DFT results

compound & symmetry & functional & interband ε$_2$ averaged over 800–2500 nm \\
\hline
InTiSe$_2$ & R3m & DFT (r2SCAN) & 24 \\